Formula & System & Theory & Remark & Result \\
\hline
a Ga dangling bond (backed by three N) near the interface of SiO2 on the polar faces of GaN & 0.7 Å into the GaN from interface 1, the Ga face, (0001), of GaN against SiO2, total charge 0, reaction: among the atoms of Ga-H + H2O, a step that breaks Ga-H and O-H and forms Ga-O, Ga-H and H-H & r²SCAN & one path at one site in one model; not checked against measurements & reactant-state energy measured from the neutral passivated site and a gas-phase H2O molecule at infinite separation -1.48 eV; product-state energy referenced to the isolated neutral passivated defect and gaseous H2O -0.56 eV \\
SiO2/Si(001) & Si dangling bond (backed by three Si, a centre of the Pb family) near the interface, 0.9 Å into the Si from interface 1, total charge 0, reaction: Si-F + H2O → Si-OH + HF & r²SCAN & one path at one site in one model; the reactants have a lower arrangement; not checked against measurements & reactant-state energy measured from the neutral passivated site and a gas-phase H2O molecule at infinite separation 0.20 eV \\
Si dangling bond back-bonded to two Si and one O near the HfO2/Si(001) interface & 0.4 Å into the Si from interface 1, the upper (001) face of Si against HfO2, total charge 0, reaction: Si-H + H2O → Si-OH + H2 & HISS & one path at one site in one model; the reactants have a lower arrangement; the start differs between HSE06 and r2SCAN; not checked against measurements & reactant-state energy measured from the neutral passivated site and a gas-phase H2O molecule at infinite separation -0.09 eV \\
Ge dangling bond with three Ge back-bonds in the near-interface region of Ge(001) covered by Al2O3 & 0.7 Å into the Ge from interface 1, the upper (001) face of Ge against Al2O3, total charge 0, reaction: Ge-H + H2O → Ge-OH + H2 & HSE06 & one path at one site in one model; an end point may not be fully relaxed; the path dips below its start; not checked against measurements & reactant-state energy measured from the neutral passivated site and a gas-phase H2O molecule at infinite separation 0.50 eV \\